Q: What does r²SCAN give for an O atom (bonded to 4 Zn; 3.18 Å from the defect) at an O vacancy (charge 0; the missing O was bonded to 2 In and 2 Zn; nearest metals In at 1.7 Å, Zn at 1.8 Å, In at 2.4 Å, Ga at 3.0 Å and Zn at 3.5 Å) in amorphous InGaZnO4 (remark: not checked against measurements; a learned potential made the glass; includes a lasting rearrangement of the glass; with the core hole its sign may differ)?
A: The initial-state O 1s binding-energy shift (relative to its element's mean in the defect-free film) is -0.14 eV and the initial-state O 1s binding-energy shift (relative to the same atom without the defect) is -0.28 eV.